Within DFT-r2SCAN, hexagonal Ca2RuGa3 (P6_3/mmc) is found to have a mean interband ε2 from 800 to 2500 nm of 30.

Within r²SCAN+rVV10, trigonal PtTi2Te6 (P-31m) is found to have a mean interband ε2 from 800 to 2500 nm of 17.

Within DFT-r2SCAN, hexagonal Ba2IrGa3 (P6_3/mmc) is found to have a mean interband ε2 from 800 to 2500 nm of 28.

Within r²SCAN+rVV10, monoclinic La3RhNTe (P2_1/m) is found to have a mean interband ε2 from 800 to 2500 nm of 6.8.

Pd3Au12Zn (P4/mmm) was studied in DFT-r2SCAN, where its mean interband ε2 from 800 to 2500 nm equals 21.

orthorhombic Hf4IrCu (Cmmm) was studied in DFT-r2SCAN, where its mean interband ε2 from 800 to 2500 nm equals 47.

Dy3Pt2Ga9 (Immm) was studied in DFT-r2SCAN, where its mean interband ε2 from 800 to 2500 nm equals 30.

Within DFT-r2SCAN, HfNiAl4 (Cmcm) is found to have a mean interband ε2 from 800 to 2500 nm of 44.

monoclinic Sc2Zn2Ge3 (C2/m) was studied in DFT-r2SCAN, where its mean interband ε2 from 800 to 2500 nm equals 26.

Within DFT-r2SCAN, Y2Rh2In3 (C2/m) is found to have a mean interband ε2 from 800 to 2500 nm of 34.

Within DFT-r2SCAN, Zr2InSb2 (P4/mbm) is found to have a mean interband ε2 from 800 to 2500 nm of 24.

Within DFT-r2SCAN, tetragonal TiWMn2 (P4/mmm) is found to have a mean interband ε2 from 800 to 2500 nm of 18.

Within r²SCAN+rVV10, AgCuSn2Te4 (Fmm2) is found to have a mean interband ε2 from 800 to 2500 nm of 8.1.

tetragonal ZrNiPtZn (I-4m2) was studied in DFT-r2SCAN, where its mean interband ε2 from 800 to 2500 nm equals 36.

Within DFT-r2SCAN, Ag2AuZn4 (Cmmm) is found to have a mean interband ε2 from 800 to 2500 nm of 41.

MgAu4Al (C2/m) was studied in DFT-r2SCAN, where its mean interband ε2 from 800 to 2500 nm equals 37.

orthorhombic ScTiPd4 (Cmcm) was studied in DFT-r2SCAN, where its mean interband ε2 from 800 to 2500 nm equals 34.

monoclinic SrZnGa (C2/m) was studied in DFT-r2SCAN, where its mean interband ε2 from 800 to 2500 nm equals 25.

Within r²SCAN+rVV10, monoclinic La4BiTeSe2 (P2/m) is found to have a mean interband ε2 from 800 to 2500 nm of 17.

orthorhombic MoAlSi (Fdd2) was studied in DFT-r2SCAN, where its mean interband ε2 from 800 to 2500 nm equals 6.6.

Within DFT-r2SCAN, tetragonal SmIr2Ge2 (P4/nmm) is found to have a mean interband ε2 from 800 to 2500 nm of 32.

Sc4AgIn3 (P4/mmm) was studied in DFT-r2SCAN, where its mean interband ε2 from 800 to 2500 nm equals 32.

Within DFT-r2SCAN, Sc2Zr2CBi2 (I4/mmm) is found to have a mean interband ε2 from 800 to 2500 nm of 27.

rhombohedral Ti3IrSe6 (R-3) was studied in DFT-r2SCAN, where its mean interband ε2 from 800 to 2500 nm equals 25.